{"compound": "In2GaP2Sb", "space_group": "P3m1", "system": "(11-20) facet, 8.5 Å film", "method": "HSE", "electron affinity [eV]": 3.70}
{"compound": "LiAg3Cl4", "space_group": "C2/m", "system": "(100) facet, 12.8 Å film", "method": "GGA-PBE", "electron affinity [eV]": 4.32}
{"compound": "Bi4SSe5", "space_group": "C2/m", "system": "two-dimensional crystal, 1 layer", "method": "LDA", "electron affinity [eV]": 5.34}
{"compound": "CdZnSSe", "space_group": "R3m", "system": "(11-20) facet, 8.0 Å film", "method": "HSE06@PBE", "electron affinity [eV]": 3.77}
{"compound": "InN", "system": "thin film exposing the (10-10) face, about 12 Å thick, with Ga for the outermost In", "method": "LDA", "electron affinity [eV]": 5.42}
{"compound": "MoS2", "system": "neutral Mo on the S site (MoS) in a sheet, 36-atom cell", "method": "GGA-PBE", "remark": "doubtful", "electron affinity [eV]": 4.44}
{"compound": "thortveitite-type Sc2Si2O7", "system": "(110) facet, 5.1 Å film", "method": "LDA", "electron affinity [eV]": 3.69}
{"compound": "GeSb2Te4", "space_group": "R3m", "system": "two-dimensional crystal, 2 layers", "method": "r²SCAN", "remark": "doubtful", "electron affinity [eV]": 4.14}
{"compound": "InGa2AlSb4", "space_group": "R3m", "system": "(11-20) facet, 6.6 Å film", "method": "r²SCAN", "electron affinity [eV]": 4.60}
{"compound": "In2TeSe", "space_group": "P3m1", "system": "two-dimensional crystal, 3 layers", "method": "rev-vdW-DF2", "remark": "doubtful", "electron affinity [eV]": 5.09}
{"compound": "quartz-type GeO2", "system": "(0001) facet, 17.1 Å film", "method": "PBEsol+SOC", "electron affinity [eV]": 4.97}
{"compound": "TiSn4S10", "space_group": "C2/m", "system": "sheet, 1 layer", "method": "LDA", "electron affinity [eV]": 6.09}